Simulation summary

formula	symmetry	system	theory	remark	result
ScHf2Ir2PdBiSb2	Imm2, no. 44	-	Meep, on r2SCAN with the gap of HSE06	-	wire-grid extinction ratio at 365 nm 55.6 dB; wire-grid transmittance at 365 nm 59 %
Y3Zn2Al2Si4P	R3m, no. 160	-	Meep, on r2SCAN	-	wire-grid extinction ratio at 365 nm 38.8 dB; wire-grid transmittance at 365 nm 63 %
half-Heusler ZrCoSb	F-43m	gap: G0W0, wavelength: 365, period: 100, width: 30, height: 150	Meep, on r2SCAN with the gap of G0W0 from r2SCAN	-	wire-grid extinction ratio at 365 nm 34.8 dB; wire-grid transmittance at 365 nm 65 %
TaWN	P4/nmm, no. 129	-	Meep, on r2SCAN	-	wire-grid extinction ratio at 365 nm 31.2 dB; wire-grid transmittance at 365 nm 65 %
VO2(M1)	P2_1/c, no. 14	-	Meep, on r2SCAN+U with the gap of HSE06	-	wire-grid extinction ratio at 365 nm 7.3 dB; wire-grid transmittance at 365 nm 84 %
TaRe2B	I-4, no. 82	-	Meep, on r2SCAN	-	wire-grid extinction ratio at 365 nm 41.0 dB; wire-grid transmittance at 365 nm 63 %
chalcopyrite MnGeAs2	-	-	Meep, on r2SCAN+rVV10 with the gap of HSE06	-	wire-grid extinction ratio at 365 nm 36.6 dB; wire-grid transmittance at 365 nm 62 %
ScNb3Se6	P6_322, no. 182	-	Meep, on r2SCAN+rVV10 with the gap of HSE06	-	wire-grid extinction ratio at 365 nm 25.5 dB; wire-grid transmittance at 365 nm 67 %
Ta3Nb3V2Ir8Ge8	P-4, no. 81	gap: own, wavelength: 365, period: 100, width: 30, height: 150	Meep, on r2SCAN	-	wire-grid extinction ratio at 365 nm 47.3 dB; wire-grid transmittance at 365 nm 61 %
Ru3OsGa4Al4	P4mm, no. 99	gap: HSE06, wavelength: 365, period: 100, width: 30, height: 120	Meep, on r2SCAN	-	wire-grid extinction ratio at 365 nm 44.0 dB; wire-grid transmittance at 365 nm 65 %
MgTaVIr3Sb3	Cm, no. 8	-	Meep, on r2SCAN with the gap of HSE06	-	wire-grid extinction ratio at 365 nm 53.3 dB; wire-grid transmittance at 365 nm 57 %
ScHfPt2SnBi	P-4m2	-	Meep, on r2SCAN with the gap of HSE06	-	wire-grid extinction ratio at 365 nm 43.3 dB; wire-grid transmittance at 365 nm 62 %
SrMgZnSb2	P3m1, no. 156	-	Meep, on r2SCAN with the gap of HSE06	-	wire-grid extinction ratio at 365 nm 55.8 dB; wire-grid transmittance at 365 nm 57 %
ThTc3C	Pm-3m, no. 221	-	Meep, on r2SCAN+rVV10	-	wire-grid extinction ratio at 365 nm 59.1 dB; wire-grid transmittance at 365 nm 59 %
rock-salt SnS	Fm-3m	-	Meep, on r2SCAN	-	wire-grid extinction ratio at 365 nm 32.9 dB; wire-grid transmittance at 365 nm 69 %
YTaB4	Pbam, no. 55	-	Meep, on r2SCAN	-	wire-grid extinction ratio at 365 nm 29.8 dB; wire-grid transmittance at 365 nm 65 %
NaPb2LaSnSe5	P1, no. 1	-	Meep, on r2SCAN with the gap of HSE06	-	wire-grid extinction ratio at 365 nm 46.5 dB; wire-grid transmittance at 365 nm 59 %
Re3CoOs	Amm2	gap: HSE06, wavelength: 365, period: 100, width: 30, height: 150	Meep, on r2SCAN	-	wire-grid extinction ratio at 365 nm 44.8 dB; wire-grid transmittance at 365 nm 62 %
Cr3Mn2Cu2Al3Si8	P4/mmm, no. 123	gap: HSE06, wavelength: 365, period: 100, width: 30, height: 150	an index that was given by hand	with an index that was given by hand	wire-grid extinction ratio at 365 nm 65.6 dB; wire-grid transmittance at 365 nm 58 %; film's refractive index n at 365 nm 4.04; film's extinction coefficient k at 365 nm 2.41
LuIr3B	Pm-3m, no. 221	gap: HSE06, wavelength: 365, period: 100, width: 30, height: 150	Meep, on r2SCAN	-	wire-grid extinction ratio at 365 nm 34.2 dB; wire-grid transmittance at 365 nm 65 %
Ta3NbMo2C2N4	Pm, no. 6	-	Meep, on r2SCAN	-	wire-grid extinction ratio at 365 nm 47.4 dB; wire-grid transmittance at 365 nm 59 %
WReB	Ima2, no. 46	gap: HSE06, wavelength: 365, period: 100, width: 30, height: 150	an index that was given by hand	with an index that was given by hand	wire-grid extinction ratio at 365 nm 39.2 dB; wire-grid transmittance at 365 nm 63 %; film's refractive index n at 365 nm 3.28; film's extinction coefficient k at 365 nm 2.60
Re3CoO	P-3m1	gap: HSE06, wavelength: 365, period: 100, width: 30, height: 150	Meep, on r2SCAN	-	wire-grid extinction ratio at 365 nm 47.8 dB; wire-grid transmittance at 365 nm 60 %
Gd2BiO2	I4/mmm	-	Meep, on r2SCAN	-	wire-grid extinction ratio at 365 nm 14.7 dB; wire-grid transmittance at 365 nm 73 %